Simulation summary

| Crystal | Case | Theory | Remark | Result |
|---|---|---|---|---|
| hydroxylated m-HfO2(-111) (2.3 terminal OH nm⁻², 2.3 bridging OH nm⁻²) | reaction O-Zr(C5H5)(NMe2)2* + H2O → O-Zr(C5H5)(NMe2)(OH)* + HNMe2 (co-reactant's ligand exchange; following O-H* + ZrCp(NMe2)3 → O-Zr(C5H5)(NMe2)2* + HNMe2; the grafted Zr is bonded to two O of the surface), 1.31 nm² cell | RPBE//r²SCAN+rVV10 | not checked against measurements; includes a rearrangement after desorption | desorption energy of the gaseous product -2.16 eV |
| OH-terminated amorphous SiO2 (4.1 OH nm⁻²) | surface O atom (bonded to Si, and to Ge of the adsorbate; 0.3 Å below the adsorbate-free surface's top heavy atom; one of 2 alike) beside the adsorbed product of the step O-H* + O-GeH3* → (O)2GeH2* + H2 (earlier: Ge2H6 binds at O-H and loses GeH3 as GeH4; GeH3 = germyl), coverage 0.69 per nm² | r²SCAN on r²SCAN+rVV10 geometries | one small patch, and a learned potential made the glass; the surface is metastable, as it has a lower form; the product may have lower forms | Bader charge of O (ground state) -1.46 e; Bader charge of O (with the core hole, counting its charge) -0.82 e; range of the initial-state O 1s shifts over the like atoms (highest less lowest) 0.17 eV |